When Mo(PF3)6* → Mo(PF3)5* + PF3* on CO/Mo(110) (CO precoverage = 8.0 nm⁻²) (1.75 nm² surface supercell) is calculated with rev-vdW-DF2 (remark: this method missed its lab check on clean surfaces' barriers; the clean surface's value is doubtful), the coverage-induced shift of the transition-state energy from its clean-surface value, both relative to the gas phase is 0.35 eV.
When the reaction Ru(dmpd)2* → Ru(CH3C(CH)CHC(CH2)CH3)(dmpd)* + H* on Ru(10-15) precovered with 5.9 CO per nm² (1.69 nm² cell, dmpd: 2,4-dimethylpentadienyl) is calculated with optB88-vdW//rev-vdW-DF2 (remark: the same calculation in rev-vdW-DF2 missed its lab check on clean surfaces' barriers; it binds differently on the clean surface), the coverage-induced shift of the transition-state energy from its clean-surface value, both relative to the gas phase is 1.08 eV.
We ran r2SCAN+rVV10//rev-vdW-DF2 on CH3CH(CH3)OH* dissociation to CH3CH(CH3)O* and H* on Ir(111) with 1.9 preadsorbed methylcyclopentadienyl groups per nm² (1.61 nm² surface supercell) (remark: the same calculation in rev-vdW-DF2 missed its lab check on clean surfaces' barriers; it binds differently on the clean surface; the clean surface's cell may differ in width) and found that its coverage-induced shift of the transition-state energy from its clean-surface value, both relative to the gas phase is 0.13 eV.
We ran RPBE//rev-vdW-DF2 on the reaction Co(iPr-amd)2* → Co(iPr-amd)* + iPr-amd* on Co/Si-terminated CoSi(100) precovered with 20.5 Co per nm² (1.56 nm² cell, iPr-amd: N,N'-diisopropylacetamidinate) (remark: may include the slab's own magnetism; the clean surface was searched harder than the layer; only an estimate, as no saddle converged; may be bound too weakly, as this method favours another spin; the clean surface's value is doubtful) and found that its coverage-induced shift of the transition-state energy from its clean-surface value, both relative to the gas phase is 1.18 eV.
When the reaction Rh(C2H4)2(acac)* → Rh(C2H4)(acac)* + C2H4* on Rh(211) precovered with 4.5 Si per nm² (1.78 nm² cell, acac: acetylacetonate) is calculated with optB88-vdW//rev-vdW-DF2 (remark: the same calculation in rev-vdW-DF2 missed its lab check on clean surfaces' barriers; it binds differently on the clean surface), the coverage-induced shift of the transition-state energy from its clean-surface value, both relative to the gas phase is 0.38 eV.